crystal, symmetry, method, result
ScPd₅Al₂, I4/mmm, r2SCAN meta-GGA, imaginary part of the interband dielectric function at 3 eV 17; imaginary part of the interband dielectric function at 5 eV 7.0
Ca₃Al₂As₄, C2/c, GW (G0W0 from r2SCAN), calculated band gap 2.21 eV
NaHg₂AcF₈, P2/m, r2SCAN meta-GGA, ⟨V_Bader⟩(Na) 8.7 Å^3; ⟨V_Bader⟩(Hg) 18.4 Å^3; ⟨V_Bader⟩(Ac) 20.9 Å^3; ⟨V_Bader⟩(F) 14.9 Å^3
Sr₂Bi₂Se₅, P-3m1, r2SCAN + spin-orbit coupling, valence-band spin-splitting energy 0.00 meV; linear-in-k valence-band spin-splitting parameter 0.00 eV Å; SOC-induced conduction-band spin splitting 0.00 meV; coefficient α of the linear-in-k spin splitting in the conduction band 0.00 eV Å
LaTaNbGe₂, I-4m2, r2SCAN meta-GGA, B_0 122 GPa
K₂TbDySe₄, P2/m, r2SCAN+rVV10, ⟨V_Bader⟩(K) 21.1 Å^3; ⟨V_Bader⟩(Tb) 17.0 Å^3; ⟨V_Bader⟩(Dy) 16.6 Å^3; ⟨V_Bader⟩(Se) 38.1 Å^3
C₁₄H₈I₂N₄, P2₁/c, r2SCAN+rVV10 shifted to the HSE06 gap, direct absorption onset at α = 1 μm⁻¹ 3.12 eV; calculated absorption onset energy minus bandgap 0.00 eV; direct absorption onset at α = 10 μm⁻¹ 4.62 eV; coefficient of direct absorption for 589 nm light 0.00 per μm; theoretical maximum power conversion efficiency of a 0.5 μm thick solar cell from direct absorption 3.1 %
ZnAu₂SnTe₄, I-42m, HSE06 hybrid DFT, calculated electronic band gap E_g with SOC included 0.00 eV
SrGeOsO₆, C2, r2SCAN shifted to the HSE06 gap, refractive index nearly perpendicular to (100) at a wavelength of 589 nm 2.13; refractive index along the b axis at 589 nm 2.28; index of refraction at 589 nm for light polarized 6° from the c-axis 2.62
TlBaMoF6, P-31c, r2SCAN+U, "hole eff. mass (ab plane) 3.7 m_e; m*_h,∥c 5.4 m_e"
VRuGa, I4mm, r2SCAN meta-GGA, ΔE_f -0.39 eV atom⁻¹
K₆HF₅, C2/m, r2SCAN shifted to the HSE06 gap, refractive index n (λ → ∞) 1.43; clamped-ion dielectric permittivity ε(∞) 2.06; optical constant n at 589 nm 1.44; birefringence in the long-wavelength limit 0.000; optical anisotropy Δn (589 nm) 0.000; ν_d 55
Mg4Ir2InGe, P-6m2, r2SCAN meta-GGA, colour parameter L* 76; CIELAB a* 5; color parameter b* 9; CIELAB chroma C* 10
ScCu₂Al₂, I4/mmm, r2SCAN meta-GGA, position of the reflectivity dip 520 nm; reflectivity at the bottom of the spectral dip 38 %
BaCu₃S₃, R-3, r2SCAN meta-GGA, cell volume per atom 20.4 Å3/atom
Cs3Pm3PuS8, R-3m, r2SCAN+rVV10 shifted to the HSE06 gap, refractive index perpendicular to the c axis at 589 nm 2.35; index of refraction for c-polarized light (589 nm) 2.11